r²SCAN+U run on manganese metatitanate (R3c), (11-26) slab finished: surface formation energy = 1.35 J m-2